Simulation summary

compound & space group & case & functional & result \\
\hline
Cd2SeS & Pmn21 & +1% biaxial strain in the (001) plane & Stillinger-Weber (force field) & E(ε) − E(0) 1.692 meV atom⁻¹; average of the two in-plane principal stresses (tension taken as positive) 1.022 GPa \\
tetragonal PtCo₂Nb & P4/mmm, no. 123 & +2% strain applied along the [110] axis & PET-OMat-S (machine-learned potential) & E(ε) − E(0) 5.080 meV atom⁻¹; σ_uniaxial (tensile > 0) 5.868 GPa \\
rocksalt TiN & - & +3.6% isotropic strain within the (001) plane & GFN1-xTB (tight binding) & E(ε) − E(0) 27.69 meV atom⁻¹; average of the two in-plane principal stresses (tension taken as positive) 11.45 GPa \\
hexagonal PbSi₂C₃ & P6₃mc, no. 186 & -1.5% isotropic strain within the (112̄0) plane & DFT-PBEsol & E(ε) − E(0) 7.537 meV atom⁻¹; average of the two in-plane principal stresses (tension taken as positive) -6.324 GPa \\
WS2 & P63/mmc & -1% biaxial strain in the (0001) plane & PBE+D3(BJ) & E(ε) − E(0) 3.358 meV atom⁻¹; average of the two in-plane principal stresses (tension taken as positive) -3.139 GPa \\
Ti2GeSi3 & P2/c & -1% biaxial strain in the (001) plane & PET-OMat-S (machine-learned potential) & E(ε) − E(0) 2.453 meV atom⁻¹; average of the two in-plane principal stresses (tension taken as positive) -2.744 GPa \\
2H-ZnS & - & -0.5% strain applied along the [0001] axis & DFT-PBE & E(ε) − E(0) 0.221 meV atom⁻¹; σ_uniaxial (tensile > 0) -0.584 GPa \\
orthorhombic Hg₃CdSTe₃ & Pmm2, no. 25 & +1.5% strain applied along the [100] axis & DFT-PBE & E(ε) − E(0) 0.860 meV atom⁻¹; σ_uniaxial (tensile > 0) 0.539 GPa \\